At the r2SCAN+rVV10 level, a freestanding (100)-oriented Hf0.5Zr0.5O2 thin film 6 cation layers thick, cut from the ferroelectric orthorhombic Pca2_1 phase (polarization along c, alternating Hf and Zr planes, 1 O replaced by NH per 26 Å² cell on each surface) (remark: not checked against measurements) shows an average bond length in cation layer 1 from the positive polar surface of 2.068 Å, an average bond length in cation layer 2 from the positive polar surface of 2.117 Å, an average bond length in cation layer 3 from the positive polar surface of 2.129 Å, an average bond length in cation layer 4 from the positive polar surface of 2.129 Å, an average bond length in cation layer 5 from the positive polar surface of 2.119 Å and an average bond length in cation layer 6 from the positive polar surface of 2.067 Å.

According to r2SCAN+rVV10, free-standing HfO2(111) (cubic P-43m parent phase, thickness of 2 cation layers) (uncovered surfaces) (remark: not checked against measurements; the film left that phase as it relaxed, and what it became depends on the search) has an avg. bond length (cation layer no. 1 from the surface, top/bottom avg.) of 2.173 Å.

According to r2SCAN+rVV10, an unsupported (100) nanosheet comprising 6 cationic layers of antipolar Pbca-ZrO2 (ε∥ = -3% (biaxial), both faces clean, (hkl) in the 10.1 × 5.3 × 5.1 Å setting) (remark: not checked against measurements) has an avg. bond length (cation layer no. 1 from the surface, top/bottom avg.) of 2.064 Å, an avg. bond length (cation layer no. 2 from the surface, top/bottom avg.) of 2.100 Å and an avg. bond length (cation layer no. 3 from the surface, top/bottom avg.) of 2.131 Å.